## reaction Ta((CH3)3CN)(N(CH3)2)3(g) + 2 SiH4(g) → TaSi2(s) + CH3C(CH2)CH3(g) + 2 CH3NCH2(g) + 2 HCN(g) + 15/2 H2(g)
r²SCAN+rVV10//rev-vdW-DF2 results
remark: this method missed its lab check, putting depositions too far uphill
electronic reaction energy: 7.17 eV
reaction free energy with each gas at 1 bar (200 °C): -0.13 eV
reaction free energy with each gas at 1 bar (300 °C): -1.40 eV
reaction free energy with each gas at 1 bar (400 °C): -2.68 eV

## wurtzite AlN co-doped with Mg (16.7% of cation sites) and Si (16.7% of cation sites), (0001) film, -2% epitaxial strain, one Al₃₂Mg₈Si₈N₄₈ SQS supercell, single-domain state
r²SCAN+rVV10 results
remark: not checked against measurements
elastic constant C11: 413 GPa
elastic constant C12: 163 GPa
elastic constant C13: 108 GPa
elastic constant C33: 402 GPa
elastic constant C44: 105 GPa

## bixbyite In2O3 (Ia-3), S on O's site, charge +3, spin 1/2, about C1 symmetry, nucleus: O with 4 In at 2.07 to 2.31 Å, 3.26 Å from the atom with the most spin
r²SCAN on HSE06 geometries results
remark: this charge is never the stable one
quadrupole coupling eQVzz/h of ¹⁷O: -1.81 MHz
net spin on the atom (in its Voronoi cell): 0.057 electrons

## 4H-SiC (P63mc), Zn on C's site, 4H polytype, hexagonal (h) C site, neutral, 2 unpaired electrons, 1e20 defects/cm³
HSE06 (partly with r²SCAN force constants) + T-matrix and Boltzmann transport results
remark: the same calculation in r2SCAN missed its lab check; leaves out scattering by the defect's spin or reorientation; from a small supercell, whose images affect the defect strongly
mean phonon-defect scattering rate (2 THz): 1.8 ns⁻¹
mean phonon-defect scattering rate (3 THz): 22 ns⁻¹
mean phonon-defect scattering rate (4 THz): 500 ns⁻¹
mean phonon-defect scattering rate (6 THz): 240 ns⁻¹
mean phonon-defect scattering rate (8 THz): 190 ns⁻¹
mean phonon-defect scattering rate (12 THz): 150 ns⁻¹

## fifth intermediate in the aqueous cleavage of the Si-N bond of Si(NH2)2(OH)-NHSiH3 (a cluster model of silicon nitride) by water (helped by H3PO4), 3 further explicit waters, etchant at 1 mol/L, associative path; at this point: adduct
B3LYP-D4/C-PCM results
Si-N distance (bond to the leaving group): 1.723 Å

## gaseous CoMe(CO)3, name: tricarbonyl(methyl)cobalt
r²SCAN-D4//ωB97X-D3(BJ) results
remark: not checked against measurements; the double hybrid and the other functionals disagree; a ground state's spin is unsure
vertical ionization energy: 7.94 eV
adiabatic ionization energy: 7.81 eV
vertical electron affinity: 1.05 eV
adiabatic electron affinity: 1.81 eV

## P-4m2 phase of Si₃Ge with antimony substituted for 6.25% of its germanium atoms (7.5×10²⁰ dopants per cm³), ordered alloy, neutral dopants in a periodic supercell, undoped r2SCAN lattice parameters, without SOC
HSE06 on r²SCAN geometries results
remark: this method missed its lab check
optical effective mass (undoped host with as many electrons in rigid bands): 0.433 m_e
unscreened plasma energy (undoped host with as many electrons in rigid bands): 1.55 eV

## OZn, nearest-neighbor N(O)–Znᵢ pair, q = +1
r2SCAN results
remark: such values missed their lab check
initial-state O 1s binding-energy shift from the perfect crystal (one atom 2.5 Å from the defect's centre, the 3rd highest in value of 3 sorts there): 0.37 eV
initial-state O 1s binding-energy shift from the perfect crystal (one atom 2.5 Å from the defect's centre, the 2nd highest in value of 3 sorts there): 0.61 eV
initial-state O 1s binding-energy shift from the perfect crystal (one atom 2.5 Å from the defect's centre, the highest in value of 3 sorts there): 0.71 eV
initial-state O 1s binding-energy shift from the perfect crystal (one atom 2.8 Å from the defect's centre): 0.46 eV
initial-state O 1s binding-energy shift from the perfect crystal (one atom 3.3 Å from the defect's centre): 0.78 eV
initial-state O 1s binding-energy shift from the perfect crystal (one atom 3.6 Å from the defect's centre): 0.60 eV

## cyclo[C(CH₂)CHCHCHCH](ads) + O(ads) → cyclo[C(CH₂)CCHCHCH](ads) + OH(ads) on Pt(111)
harmonic transition-state theory on RPBE//rev-vdW-DF2 results
log10 of the forward rate constant in s⁻¹ (200 °C, per site at unit coverages): -1.6
log10 of the forward rate constant in s⁻¹ (300 °C, per site at unit coverages): 0.9
log10 of the forward rate constant in s⁻¹ (400 °C, per site at unit coverages): 2.8
log10 of the backward rate constant in s⁻¹ (300 °C, per site at unit coverages): 8.0

## CN_ads → C_ads + N_ads on Rh(111) (N precoverage 6.0 nm⁻²), in-plane cell area 1.01 nm²
rev-vdW-DF2 results
remark: the layer has a lower arrangement that the search missed
C-N distance in the transition state (breaking bond): 1.90 Å
magnitude of the transition state's imaginary frequency (rigid slab): 542 cm-1
net Bader charge on the adsorbate in the transition state: -0.79 e
zero-point correction to the forward barrier: -0.05 eV

## a 2-atom Pd cluster on Si(111), with one CH3 on each top Si atom, unreacted with the surface
r²SCAN+rVV10 results
remark: this method missed its lab check; an atom lies within the surface; a lower flat form between the capping groups may have been missed; a much lower form may have been missed; rests on an intact structure that is metastable against reacting with the surface; a lower structure may have been missed; the heaped form may be barely stable, or a saddle
energy of the heaped or upright form less the flat-lying form: -0.93 eV

## benzotriazole adsorbed on Ir(111), with a quarter layer of O in fcc hollows (2×2), not dissociated, surface concentration 0.98E14 cm-2
r²SCAN+rVV10 results
remark: not checked against measurements
adsorption energy (negative if bound): -1.89 eV